Relaxed structures from a DFT study of these cases:
- O on C's site with added H near the interface of nitrided SiO2 on the polar faces of 4H-SiC
- O on C's site near the interface of nitrided SiO2 on the polar faces of 4H-SiC

They can include metastable forms and reference structures, such as a clean host or a free molecule. Learned potentials proposed many of the starting structures, and made any amorphous part.

A periodic cell (C82H3N13O63Si122, charge +2), relaxed in r2SCAN:
283
Lattice="11.0972 0 0 -0.4268 11.089 0 -0.4669 -0.38 26.8402" pbc="T T T"
C 7.986 0.701 0.543
C 2.027 2.058 0.711
C 6.344 6.512 0.749
C 3.286 7.287 0.688
C 0.208 7.947 0.68
C 10.13 2.939 0.794
N 5.006 1.377 0.925
C 1.217 5.057 0.864
N 8.375 8.786 0.887
N 5.407 9.567 0.865
N 2.451 10.25 0.943
N 10.544 10.97 0.898
N 7.096 3.606 0.974
N 4.194 4.284 0.974
N 9.251 5.822 1.01
Si 7.105 10.009 1.24
Si 1.577 0.325 1.346
Si 9.728 1.136 1.296
Si 6.683 1.901 1.341
Si 3.757 2.588 1.349
Si 5.029 7.851 1.262
Si 1.994 8.55 1.318
Si 10.046 9.288 1.282
Si 4.14 10.758 1.347
Si 0.764 3.33 1.415
Si 8.779 4.133 1.421
Si 5.843 4.776 1.426
Si 2.946 5.514 1.416
Si 8.05 7.075 1.393
Si -0.157 6.248 1.456
C 1.578 0.378 3.248
C 9.684 1.132 3.213
C 6.711 1.856 3.243
C 4.996 7.771 3.192
C 1.993 8.496 3.227
C 10.125 9.238 3.208
C 7.13 10.027 3.184
C 4.144 10.733 3.247
C 3.714 2.592 3.257
C 0.747 3.333 3.292
C 8.833 4.086 3.299
C 5.857 4.827 3.301
C 2.884 5.563 3.293
C -0.118 6.286 3.317
C 7.981 7.056 3.277
Si 6.701 8.296 3.846
Si 3.713 9.003 3.841
Si 8.838 10.486 3.833
Si 6.279 0.139 3.862
Si 3.288 0.871 3.872
Si 0.299 1.605 3.87
Si 8.408 2.352 3.88
Si 5.428 3.089 3.887
Si 2.454 3.828 3.901
Si 10.548 4.559 3.913
Si 7.559 5.327 3.911
Si 4.585 6.062 3.892
Si 1.592 6.784 3.892
Si 9.69 7.537 3.893
Si 0.72 9.737 3.854
C 6.28 0.138 5.781
C 3.291 0.875 5.783
C 0.299 1.608 5.779
C 8.414 2.349 5.785
C 5.434 3.093 5.788
C 2.449 3.834 5.797
C 10.551 4.567 5.803
C 7.56 5.323 5.801
C 4.582 6.062 5.791
C 1.588 6.788 5.799
C 9.689 7.535 5.791
C 6.696 8.281 5.767
C 3.714 9.002 5.767
C 0.726 9.736 5.769
C 8.836 10.479 5.753
Si 1.579 0.374 6.357
Si 9.688 1.108 6.383
Si 6.709 1.862 6.404
Si 3.731 2.605 6.396
Si 0.738 3.337 6.398
Si 8.835 4.083 6.397
Si 5.855 4.824 6.409
Si 2.881 5.562 6.402
Si -0.13 6.302 6.399
Si 7.979 7.047 6.405
Si 5 7.78 6.4
Si 2.008 8.509 6.377
Si 10.113 9.255 6.394
Si 7.131 9.994 6.392
Si 4.147 10.73 6.367
C 1.584 0.369 8.285
C 9.694 1.101 8.276
C 6.708 1.861 8.308
C 3.734 2.606 8.291
C 0.74 3.334 8.294
C 8.831 4.087 8.281
C 5.85 4.822 8.309
C 2.879 5.566 8.295
C -0.129 6.309 8.289
C 7.983 7.044 8.31
C 4.995 7.777 8.308
C 2.006 8.511 8.332
C 10.118 9.26 8.305
C 7.125 9.994 8.301
C 4.145 10.73 8.317
Si 2.436 10.237 8.735
Si -0.125 -0.112 8.925
Si 7.989 0.628 8.928
Si 5.002 1.382 8.927
Si 2.042 2.091 8.881
Si 10.094 2.838 8.864
Si 7.134 3.595 8.931
Si 4.15 4.334 8.942
Si 1.166 5.095 8.886
Si 9.268 5.804 8.928
Si 6.277 6.543 8.939
Si 3.301 7.274 8.944
Si 0.279 8.02 8.938
Si 8.408 8.768 8.934
Si 5.429 9.485 8.934
C 10.089 2.833 10.719
C -0.079 -0.11 10.842
C 7.995 0.629 10.834
C 4.976 1.357 10.831
C 2.061 2.043 10.754
C 7.136 3.597 10.832
C 1.17 5.103 10.754
C 9.274 5.806 10.837
C 6.273 6.548 10.842
C 8.409 8.781 10.835
C 5.386 9.486 10.843
C 4.147 4.335 10.859
C 3.278 7.296 10.861
C 0.289 8.038 10.856
O 2.434 10.242 10.949
Si 0.727 3.334 11.159
Si 8.867 4.064 11.449
Si 7.989 7.047 11.448
Si 9.71 1.15 11.45
Si 6.713 1.876 11.453
Si 3.71 2.614 11.481
Si 5.869 4.824 11.491
Si 2.841 5.533 11.505
Si -0.122 6.262 11.504
Si 4.994 7.746 11.512
Si 1.959 8.399 11.536
Si 10.106 9.278 11.495
Si 7.124 10.003 11.467
Si 4.219 10.755 11.502
Si 1.53 0.462 11.562
C 0.738 3.326 12.884
C 9.727 1.168 13.345
C 6.683 1.884 13.315
C 7.997 7.058 13.309
C 7.105 10.008 13.348
C 4.124 10.712 13.345
C 3.691 2.615 13.38
C 8.903 4.049 13.367
C 5.906 4.833 13.402
C 2.826 5.506 13.436
C 4.968 7.723 13.425
C 1.97 8.5 13.368
C 10.109 9.312 13.393
C 1.602 0.408 13.486
C -0.125 6.254 13.451
Si 0.349 1.846 13.918
Si 8.405 2.359 13.945
Si 2.214 3.737 13.907
Si -0.376 4.383 13.918
Si 7.664 5.332 13.943
Si 3.69 8.977 13.945
Si 6.264 0.167 13.966
Si 3.339 0.902 14.023
Si 5.429 3.133 14.014
Si 9.671 7.582 13.979
Si 6.702 8.261 13.992
Si 8.798 10.552 13.965
Si 4.555 5.958 14.077
Si 1.566 6.722 14.111
Si 0.705 9.738 14.092
C 0.741 3.296 15.209
O 7.96 5.455 15.549
H 6.706 8.26 15.47
O 3.637 0.965 15.636
O 8.386 2.184 15.577
O 3.474 8.963 15.554
O 8.545 10.736 15.591
N 6.292 0.408 15.697
O 4.547 5.676 15.707
N 9.498 7.786 15.679
N 5.375 3.104 15.764
N 0.733 9.435 15.821
N 1.642 6.81 15.87
Si 7.917 0.75 16.222
Si 5.053 1.468 16.319
H 0.725 3.264 16.298
Si 2.133 8.452 16.325
Si 8.99 6.325 16.453
O 10.372 5.455 16.686
Si -0.631 8.789 16.718
Si 5.016 4.5 16.761
Si 0.617 6.262 17.198
O 6.136 5.183 17.714
O 0.039 7.697 17.722
O 7.897 0.866 17.792
O 3.917 3.931 17.842
O 8.23 6.779 17.768
O 2.602 8.438 17.838
O 9.756 9.706 17.833
O 4.899 1.518 17.925
Si 6.88 6.355 18.549
O 1.168 5.66 18.611
O 5.96 7.68 18.699
O 0.288 0.652 18.831
Si 3.994 2.595 18.782
O 2.513 1.995 18.98
Si 10.013 10.479 19.236
Si 7.615 0.386 19.31
O 6.023 10.342 19.342
Si 2.473 8.861 19.387
O 2.082 10.428 19.383
Si 1.723 0.744 19.589
O 9.004 -0.24 19.799
Si 5.54 8.835 19.764
O 7.444 5.804 19.945
Si 0.689 6.371 20.043
O 3.95 8.769 20.015
O 10.149 6.211 20.114
O 1.43 7.835 20.094
O 7.414 1.742 20.153
O 4.638 2.818 20.23
O -0.372 9.805 20.562
Si 8.814 5.52 20.767
O 8.935 3.894 20.882
O 1.413 0.862 21.186
O 6.238 8.437 21.156
Si 7.926 2.713 21.362
O 1.205 5.643 21.395
Si 5.135 2.62 21.757
Si 0.21 10.664 21.84
O 6.554 3.387 21.924
O 5.437 1.073 22.155
O 8.581 6.154 22.223
O 7.586 10.431 22.162
O 8.661 1.835 22.511
Si 6.605 9.205 22.516
O 10.524 0.026 22.783
O 3.985 3.122 22.758
O 1.266 9.893 22.799
Si 8.971 0.322 23.005
Si 1.303 5.778 23.001
O 5.302 9.805 23.253
O 2.362 6.916 23.441
Si 5.274 0.234 23.531
Si 7.732 6.617 23.496
O 7.341 8.172 23.471
O 1.831 4.37 23.564
O 6.398 5.711 23.661
O -0.091 6.132 23.729
O 3.714 0.225 23.87
Si 3.188 3.661 24.044
Si 2.037 10.35 24.157
O 8.622 0.007 24.575
O 4.596 7.317 24.723
O 6.132 0.866 24.779
O 4.204 4.678 24.79
Si 5.302 5.858 24.827
O 8.636 6.529 24.815
Si 2.997 7.521 24.788
O 2.573 9.054 24.94
O 1.504 0.122 25.129
O 2.655 2.531 25.077
Si 10.129 6.05 25.084
O -0.055 2.153 25.204
O 8.264 2.37 25.35
Si 7.596 0.867 25.5
O 9.99 4.469 25.464
Si 1.424 1.648 25.667
Si 9.734 2.91 25.807
O 2.517 6.696 26.118
O -0.285 7.142 26.117
O 6.145 5.848 26.207
H 0.792 4.682 26.613

A periodic cell (C82H3N13O63Si122, charge +2), relaxed in HSE06:
283
Lattice="11.0972 0 0 -0.4268 11.089 0 -0.4669 -0.38 26.8402" pbc="T T T"
C 7.991 0.7 0.562
C 2.033 2.06 0.731
C 3.289 7.291 0.702
C 0.205 7.944 0.691
C 10.132 2.938 0.82
C 6.34 6.515 0.761
C 1.217 5.058 0.887
N 8.375 8.787 0.914
N 5.408 9.567 0.894
N 10.546 10.969 0.924
N 5.009 1.377 0.953
N 7.098 3.606 1
N 4.196 4.283 1.001
N 9.249 5.822 1.037
N 2.453 10.249 0.969
Si 9.731 1.134 1.319
Si 5.029 7.853 1.289
Si 1.992 8.549 1.338
Si 10.047 9.287 1.304
Si 7.106 10.009 1.265
Si 1.579 0.325 1.367
Si 6.686 1.9 1.362
Si 3.761 2.588 1.374
Si 0.768 3.33 1.437
Si 8.778 4.134 1.445
Si 5.845 4.777 1.448
Si 2.948 5.516 1.436
Si 8.048 7.076 1.414
Si 4.142 10.758 1.374
Si -0.159 6.247 1.478
C 9.686 1.132 3.231
C 4.995 7.772 3.212
C 1.993 8.496 3.244
C 10.126 9.237 3.225
C 7.13 10.029 3.202
C 1.579 0.378 3.267
C 6.713 1.855 3.261
C 3.715 2.592 3.277
C 0.748 3.332 3.311
C 8.833 4.086 3.318
C 5.858 4.828 3.319
C 2.884 5.564 3.312
C -0.118 6.287 3.336
C 7.979 7.056 3.294
C 4.144 10.733 3.269
Si 8.839 10.486 3.847
Si 6.279 0.14 3.88
Si 3.288 0.871 3.89
Si 0.3 1.604 3.886
Si 8.409 2.352 3.895
Si 5.429 3.089 3.901
Si 2.455 3.829 3.916
Si 10.549 4.559 3.927
Si 7.559 5.328 3.925
Si 4.586 6.063 3.907
Si 1.592 6.786 3.909
Si 9.689 7.537 3.907
Si 6.7 8.298 3.861
Si 3.712 9.003 3.859
Si 0.721 9.737 3.869
C 6.278 0.138 5.794
C 3.291 0.875 5.797
C 0.301 1.607 5.792
C 8.414 2.349 5.795
C 5.435 3.093 5.798
C 2.449 3.835 5.808
C 10.551 4.567 5.814
C 7.559 5.324 5.812
C 4.582 6.063 5.802
C 1.588 6.79 5.812
C 9.688 7.536 5.801
C 6.696 8.282 5.778
C 3.712 9.003 5.781
C 0.726 9.736 5.781
C 8.836 10.479 5.763
Si 1.58 0.372 6.37
Si 9.688 1.107 6.389
Si 6.709 1.862 6.411
Si 3.731 2.606 6.402
Si 0.738 3.337 6.404
Si 8.834 4.084 6.402
Si 5.855 4.824 6.415
Si 2.881 5.563 6.409
Si -0.13 6.303 6.404
Si 7.979 7.048 6.412
Si 4.999 7.78 6.408
Si 2.008 8.512 6.392
Si 10.112 9.256 6.401
Si 7.13 9.995 6.399
Si 4.145 10.73 6.381
C 1.584 0.366 8.293
C 9.693 1.101 8.278
C 6.707 1.862 8.311
C 3.735 2.607 8.294
C 0.739 3.335 8.298
C 8.829 4.088 8.282
C 5.849 4.822 8.312
C 2.879 5.566 8.297
C -0.131 6.31 8.29
C 7.982 7.045 8.314
C 4.994 7.777 8.311
C 2.006 8.513 8.341
C 10.117 9.26 8.308
C 7.125 9.995 8.304
C 4.143 10.729 8.326
Si 2.435 10.237 8.771
Si -0.126 -0.111 8.925
Si 7.988 0.628 8.928
Si 5.002 1.383 8.927
Si 2.041 2.091 8.878
Si 10.091 2.838 8.861
Si 7.133 3.596 8.93
Si 4.149 4.334 8.942
Si 1.165 5.097 8.883
Si 9.267 5.804 8.927
Si 6.276 6.543 8.939
Si 3.3 7.273 8.944
Si 0.277 8.02 8.938
Si 8.407 8.769 8.933
Si 5.429 9.484 8.933
C 2.062 2.045 10.747
C 10.085 2.832 10.712
C 1.169 5.106 10.748
C -0.082 -0.11 10.837
C 7.993 0.63 10.829
C 4.975 1.359 10.826
C 7.135 3.598 10.828
C 9.273 5.805 10.833
C 6.272 6.548 10.838
C 8.408 8.781 10.83
C 5.386 9.484 10.839
C 4.147 4.336 10.855
C 3.278 7.293 10.856
C 0.284 8.037 10.851
O 2.435 10.241 10.911
Si 0.725 3.336 11.14
Si 9.707 1.151 11.442
Si 6.711 1.877 11.444
Si 8.865 4.064 11.441
Si 7.988 7.047 11.439
Si 3.709 2.616 11.474
Si 5.868 4.825 11.486
Si 2.84 5.532 11.5
Si -0.124 6.262 11.498
Si 4.993 7.744 11.507
Si 1.956 8.392 11.524
Si 10.103 9.279 11.488
Si 7.122 10.004 11.459
Si 4.219 10.755 11.489
Si 1.523 0.469 11.553
C 0.735 3.326 12.863
C 9.726 1.168 13.334
C 6.68 1.886 13.304
C 7.996 7.06 13.298
C 7.1 10.009 13.335
C 4.118 10.711 13.33
C 3.688 2.618 13.368
C 8.903 4.048 13.355
C 5.906 4.833 13.393
C 2.822 5.504 13.427
C -0.128 6.253 13.44
C 4.966 7.72 13.416
C 1.966 8.5 13.354
C 10.105 9.313 13.382
C 1.599 0.408 13.472
Si 6.259 0.169 13.95
Si 0.346 1.849 13.896
Si 8.403 2.358 13.931
Si 2.209 3.736 13.887
Si -0.377 4.381 13.899
Si 7.666 5.333 13.93
Si 3.686 8.975 13.931
Si 3.337 0.903 14.007
Si 5.425 3.133 14.004
Si 9.67 7.582 13.967
Si 6.7 8.262 13.977
Si 8.792 10.554 13.952
Si 4.553 5.954 14.068
Si 1.562 6.721 14.1
Si 0.702 9.737 14.075
C 0.739 3.294 15.18
O 7.97 5.458 15.531
H 6.705 8.265 15.454
O 3.466 8.958 15.537
O 3.636 0.967 15.615
O 8.382 2.183 15.56
O 8.534 10.738 15.574
N 6.286 0.413 15.678
O 4.541 5.666 15.694
N 9.499 7.787 15.666
N 5.37 3.105 15.752
N 0.73 9.432 15.798
N 1.637 6.808 15.856
Si 7.909 0.753 16.202
Si 5.048 1.471 16.301
H 0.723 3.259 16.267
Si 2.124 8.45 16.303
Si 8.993 6.327 16.439
O 10.374 5.456 16.671
Si -0.627 8.788 16.7
Si 5.016 4.498 16.753
Si 0.614 6.264 17.187
O 6.135 5.189 17.699
O 8.228 6.776 17.749
O 0.038 7.696 17.703
O 7.887 0.868 17.77
O 3.93 3.928 17.843
O 2.588 8.448 17.816
O 9.786 9.715 17.819
O 4.89 1.516 17.904
Si 6.884 6.354 18.537
O 1.158 5.664 18.602
O 5.967 7.676 18.7
O 0.277 0.667 18.831
Si 3.991 2.585 18.771
O 2.508 1.99 18.954
Si 10.016 10.485 19.227
Si 7.611 0.375 19.283
O 6.016 10.337 19.313
Si 2.463 8.864 19.365
O 2.066 10.428 19.371
Si 1.717 0.748 19.577
Si 5.532 8.838 19.749
O 8.992 -0.266 19.764
O 7.452 5.803 19.93
Si 0.685 6.374 20.037
O 3.942 8.77 19.982
O 7.415 1.722 20.139
O 10.149 6.199 20.116
O 1.421 7.839 20.072
O 4.619 2.781 20.229
O -0.375 9.833 20.565
Si 8.814 5.502 20.757
O 8.928 3.877 20.853
O 1.421 0.878 21.172
O 6.215 8.463 21.151
Si 7.917 2.702 21.341
O 1.201 5.668 21.399
Si 5.13 2.609 21.753
Si 0.211 10.694 21.838
O 6.546 3.383 21.889
O 5.444 1.074 22.179
O 8.577 6.109 22.223
O 7.619 10.417 22.159
O 8.638 1.835 22.504
Si 6.621 9.207 22.509
O 10.53 0.069 22.778
O 3.993 3.12 22.761
O 1.262 9.928 22.804
Si 8.973 0.332 23.005
Si 1.302 5.777 23.005
O 5.342 9.816 23.275
O 7.357 8.152 23.436
O 1.842 4.365 23.538
Si 7.739 6.6 23.492
O 2.352 6.913 23.462
Si 5.291 0.235 23.553
O 6.403 5.708 23.685
O -0.084 6.114 23.754
O 3.733 0.21 23.891
Si 3.192 3.664 24.04
Si 2.037 10.359 24.166
O 8.621 0.017 24.572
O 4.588 7.32 24.716
O 6.141 0.869 24.802
O 4.2 4.685 24.788
Si 5.296 5.865 24.838
O 8.645 6.53 24.809
Si 2.992 7.524 24.801
O 2.552 9.052 24.94
O 1.518 0.138 25.142
O 2.654 2.546 25.082
Si 10.13 6.049 25.103
O -0.045 2.168 25.235
O 8.278 2.366 25.375
Si 7.606 0.867 25.515
O 9.985 4.474 25.5
Si 1.434 1.66 25.684
Si 9.741 2.914 25.836
O 2.535 6.714 26.145
O -0.296 7.137 26.146
O 6.115 5.863 26.228
H 0.787 4.683 26.638

A periodic cell (C82H3N13O63Si122, charge +1, net moment 1 μB), relaxed in HSE06:
283
Lattice="11.0972 0 0 -0.4268 11.089 0 -0.4669 -0.38 26.8402" pbc="T T T"
C 7.997 0.695 0.563
C 2.038 2.054 0.733
C 3.294 7.284 0.703
C 0.211 7.936 0.693
C 10.138 2.932 0.822
C 6.344 6.509 0.763
C 1.222 5.05 0.888
N 8.382 8.78 0.913
N 5.414 9.56 0.894
N 10.553 10.963 0.925
N 5.015 1.37 0.953
N 7.104 3.6 0.998
N 4.202 4.275 1
N 9.254 5.815 1.034
N 2.458 10.242 0.968
Si 9.739 1.128 1.326
Si 5.034 7.846 1.296
Si 1.998 8.542 1.344
Si 10.054 9.28 1.312
Si 7.112 10.002 1.271
Si 1.586 0.317 1.375
Si 6.691 1.895 1.368
Si 3.768 2.581 1.381
Si 0.773 3.322 1.444
Si 2.954 5.508 1.44
Si 8.053 7.069 1.418
Si 4.148 10.751 1.382
Si 8.783 4.127 1.451
Si 5.85 4.77 1.452
Si -0.154 6.24 1.482
C 9.694 1.126 3.235
C 5.001 7.765 3.212
C 1.999 8.488 3.244
C 10.134 9.231 3.227
C 7.138 10.022 3.201
C 1.587 0.37 3.269
C 6.72 1.849 3.261
C 3.721 2.583 3.279
C 0.754 3.323 3.315
C 8.839 4.08 3.32
C 5.864 4.821 3.32
C 2.89 5.556 3.31
C -0.113 6.279 3.335
C 7.985 7.05 3.294
C 4.15 10.726 3.27
Si 6.287 0.133 3.885
Si 3.294 0.862 3.902
Si 0.31 1.594 3.901
Si 8.416 2.345 3.902
Si 5.434 3.082 3.908
Si 2.461 3.821 3.923
Si 10.555 4.552 3.933
Si 7.564 5.322 3.931
Si 4.591 6.055 3.912
Si 1.598 6.777 3.913
Si 9.696 7.531 3.913
Si 6.706 8.291 3.866
Si 3.718 8.996 3.867
Si 0.73 9.731 3.881
Si 8.847 10.479 3.854
C 6.289 0.131 5.788
C 3.299 0.864 5.803
C 0.315 1.593 5.805
C 8.422 2.343 5.797
C 5.438 3.085 5.8
C 2.454 3.825 5.808
C 10.556 4.559 5.815
C 7.564 5.318 5.813
C 4.587 6.055 5.801
C 1.594 6.778 5.805
C 9.695 7.531 5.803
C 6.703 8.276 5.777
C 3.72 8.994 5.777
C 0.737 9.727 5.786
C 8.846 10.474 5.763
Si 1.597 0.355 6.412
Si 9.698 1.102 6.401
Si 6.715 1.854 6.416
Si 3.733 2.594 6.414
Si 0.743 3.327 6.416
Si 8.839 4.079 6.409
Si 5.858 4.817 6.421
Si 2.884 5.552 6.413
Si -0.123 6.296 6.409
Si 7.985 7.044 6.418
Si 5.005 7.774 6.412
Si 2.017 8.497 6.403
Si 10.123 9.253 6.411
Si 7.14 9.991 6.403
Si 4.158 10.72 6.394
C 1.616 0.335 8.334
C 9.701 1.099 8.284
C 6.71 1.858 8.309
C 3.732 2.596 8.299
C 0.741 3.327 8.302
C 8.83 4.087 8.284
C 5.851 4.816 8.313
C 2.884 5.549 8.296
C -0.127 6.305 8.289
C 7.988 7.043 8.314
C 5.002 7.769 8.309
C 2.018 8.488 8.314
C 10.127 9.262 8.311
C 7.141 9.991 8.301
C 4.165 10.716 8.304
Si 7.991 0.627 8.933
Si 5 1.367 8.923
Si 2.037 2.076 8.907
Si 10.093 2.838 8.869
Si 7.133 3.591 8.933
Si 4.15 4.319 8.949
Si 1.168 5.092 8.89
Si 9.271 5.804 8.93
Si 6.282 6.538 8.941
Si 3.306 7.255 8.944
Si 0.292 8.02 8.933
Si 8.421 8.769 8.938
Si 5.447 9.479 8.934
Si 2.485 10.184 8.862
Si -0.111 -0.108 8.952
C 10.072 2.849 10.719
O 2.715 9.951 10.651
C 7.968 0.641 10.829
C 4.95 1.344 10.818
C 2.023 2.102 10.768
C 7.126 3.597 10.828
C 1.161 5.131 10.754
C 9.275 5.817 10.833
C 6.28 6.542 10.837
C 0.303 8.063 10.839
C 8.425 8.785 10.832
C 5.435 9.472 10.838
C -0.138 -0.076 10.856
C 4.146 4.32 10.858
C 3.295 7.249 10.855
Si 0.705 3.369 11.159
Si 9.677 1.169 11.447
Si 6.681 1.874 11.435
Si 8.855 4.077 11.443
Si 7.991 7.057 11.436
Si 4.198 10.711 11.438
Si 3.686 2.604 11.473
Si 5.86 4.823 11.482
Si 2.844 5.527 11.495
Si -0.119 6.298 11.488
Si 5 7.74 11.496
Si 2.004 8.428 11.466
Si 10.118 9.301 11.484
Si 7.133 10.004 11.453
Si 1.417 0.578 11.673
C 0.705 3.358 12.886
C 9.695 1.198 13.341
C 6.652 1.899 13.298
C 7.987 7.077 13.297
C 1.963 8.538 13.323
C 7.09 10.024 13.333
C 4.085 10.717 13.303
C 3.661 2.63 13.374
C 8.883 4.072 13.359
C 5.891 4.844 13.393
C 2.812 5.522 13.425
C -0.141 6.288 13.431
C 4.959 7.731 13.41
C 10.097 9.337 13.383
C 1.523 0.48 13.591
Si 6.231 0.177 13.927
Si 8.373 2.379 13.927
Si 2.183 3.764 13.897
Si -0.398 4.426 13.905
Si 7.648 5.353 13.927
Si 3.674 8.991 13.916
Si 8.781 10.578 13.947
Si 3.301 0.912 14.006
Si 0.303 1.899 13.951
Si 5.399 3.143 13.994
Si 9.661 7.609 13.959
Si 6.689 8.279 13.969
Si 4.54 5.97 14.062
Si 1.553 6.753 14.074
Si 0.694 9.774 14.075
C 0.702 3.375 15.204
H 6.698 8.278 15.448
O 7.946 5.483 15.534
O 3.464 8.958 15.528
O 3.632 0.969 15.615
O 8.349 2.202 15.56
O 8.527 10.754 15.575
N 6.271 0.416 15.664
N 5.356 3.114 15.749
O 4.534 5.678 15.694
N 9.491 7.806 15.665
N 1.623 6.819 15.844
N 0.73 9.436 15.8
Si 7.89 0.762 16.186
Si 5.039 1.476 16.288
H 0.686 3.361 16.291
Si 2.121 8.454 16.29
Si 8.972 6.352 16.434
Si 5.006 4.505 16.743
O 10.345 5.478 16.687
Si -0.626 8.799 16.694
Si 0.6 6.277 17.171
O 6.124 5.191 17.701
O 8.204 6.804 17.747
O 0.031 7.707 17.706
O 7.869 0.869 17.76
O 3.924 3.937 17.846
O 2.589 8.445 17.808
O 9.789 9.727 17.818
O 4.887 1.521 17.898
Si 6.868 6.36 18.531
O 1.149 5.673 18.591
O 5.94 7.673 18.709
O 0.26 0.689 18.843
Si 3.989 2.588 18.76
O 2.504 1.996 18.952
Si 10.006 10.495 19.222
Si 7.6 0.377 19.268
Si 2.45 8.868 19.349
O 6.005 10.339 19.314
O 2.044 10.431 19.352
Si 1.709 0.756 19.57
Si 5.515 8.843 19.749
O 8.979 -0.262 19.758
O 7.445 5.808 19.924
Si 0.677 6.379 20.022
O 3.924 8.787 19.986
O 7.405 1.722 20.132
O 10.141 6.201 20.111
O 1.412 7.846 20.067
O 4.613 2.775 20.225
O -0.386 9.844 20.565
Si 8.806 5.503 20.746
O 8.921 3.875 20.841
O 1.428 0.879 21.171
O 6.198 8.469 21.153
Si 7.911 2.7 21.33
O 1.194 5.675 21.389
Si 5.127 2.605 21.746
Si 0.21 10.7 21.834
O 6.542 3.383 21.882
O 5.449 1.072 22.18
O 8.573 6.1 22.218
O 7.627 10.408 22.157
O 8.632 1.833 22.494
Si 6.621 9.205 22.509
O 10.531 0.08 22.778
O 3.993 3.113 22.758
O 1.259 9.931 22.801
Si 8.971 0.332 23.001
Si 1.299 5.777 22.995
O 5.351 9.819 23.285
O 7.356 8.143 23.429
O 1.843 4.363 23.521
Si 7.739 6.591 23.489
O 2.348 6.91 23.458
Si 5.295 0.238 23.557
O 6.404 5.699 23.685
O -0.085 6.108 23.751
O 3.735 0.209 23.886
Si 3.189 3.661 24.034
Si 2.039 10.359 24.162
O 8.618 0.016 24.567
O 4.588 7.315 24.7
O 6.143 0.874 24.805
O 4.197 4.683 24.779
Si 5.296 5.861 24.836
O 8.648 6.525 24.804
Si 2.993 7.52 24.797
O 2.556 9.05 24.929
O 1.522 0.137 25.139
O 2.649 2.545 25.076
Si 10.133 6.043 25.105
O -0.042 2.163 25.236
O 8.284 2.362 25.374
Si 7.609 0.865 25.522
O 9.989 4.468 25.495
Si 1.436 1.655 25.691
Si 9.745 2.909 25.842
O 2.542 6.713 26.142
O -0.294 7.133 26.144
O 6.111 5.862 26.226
H 0.791 4.673 26.639
